Computed values

Compound; Symmetry; System; Method; Remark; Result
ordered Ba₀.₅Sr₀.₅Co₂P₄; P4/mmm; -; LAK; -; density of states within about 0.4 eV of the Fermi level 0.531 states/eV per atom
TiNi2Pt; P4/mmm; +1.5% biaxial strain in the (001) plane; PBEsol; doubtful: the average over energy may be far from the value at the Fermi level itself, and can even change the other way; density of states within about 0.2 eV of the Fermi level 0.445 states/eV per atom